PBEsol predicts that RuNiSi₄ in P4/mmm has a calculated VBM–CBM gap of 0.00 eV.
PBEsol predicts that Ag₂AuGe in F-43m has a lowest zone-center optical phonon frequency (negative if imaginary) of 91.82 1/cm.